Calculated properties

[WC] NbMo (space group R-3m): density of states within about 0.4 eV of the Fermi level = 0.657 states/eV per atom
[PBE+D3(BJ)] NbPt3S6Se2 (space group P2/m), P = 2 GPa (remark: doubtful): density of states within about 0.4 eV of the Fermi level = 0.367 states/eV per atom
[DFT (PBE)] In4NPAs2 (space group Cm), ordered, space group Cm, 46% unlike pairs (remark: doubtful: it relaxed to a cell whose proportions differ from the given one's by over 8%): density of states within about 0.4 eV of the Fermi level = 0.106 states/eV per atom
[DFT (PBEsol)] NbAsP (space group Cm), P = 8 GPa (remark: doubtful: the average over energy may be far from the value at the Fermi level itself, and can even change the other way): density of states within about 0.4 eV of the Fermi level = 0.147 states/eV per atom
[DFT (PBEsol)] MnFeNi2 (space group Imm2), under biaxial strain of +0.5% in the (001) plane: density of states within about 0.4 eV of the Fermi level = 1.371 states/eV per atom, largest spin moment on one atom = 2.291 μB, energy relative to the unstrained cell = 0.512 meV/atom, mean in-plane stress, positive in tension = 1.423 GPa
[DFT (PBE)] W5GeSi9 (space group Fmm2): density of states within about 0.4 eV of the Fermi level = 0.147 states/eV per atom
[DFT (PBE)] Ti2NbCo4Al5 (space group Pm), under biaxial strain of -0.75% in the (100) plane: density of states within about 0.4 eV of the Fermi level = 0.781 states/eV per atom
[DFT (PBE)] Cd6SSe3Te2 (space group P3m1): density of states within about 0.4 eV of the Fermi level = 0.189 states/eV per atom
[WC] La2Ru3Fe3Si4 (space group P2/m), under uniaxial strain of -1.5% in the [010] direction: density of states within about 0.4 eV of the Fermi level = 0.835 states/eV per atom, spin polarisation near the Fermi level = -41.35 %, largest spin moment on one atom = 1.330 μB
[r2SCAN meta-GGA] MoTiCN (space group Pm): density of states within about 0.4 eV of the Fermi level = 0.282 states/eV per atom
[DFT-LDA] Pb3ZrRu2O9 (space group Cmmm): density of states within about 0.4 eV of the Fermi level = 0.474 states/eV per atom, spin polarisation near the Fermi level = -13.72 %, largest spin moment on one atom = 0.766 μB
[PBE+D3(BJ)] Cs2TlBiBr6 (space group P4/mmm), P4/mmm order with 33% unlike pairs (remark: doubtful): density of states within about 0.4 eV of the Fermi level = 0.172 states/eV per atom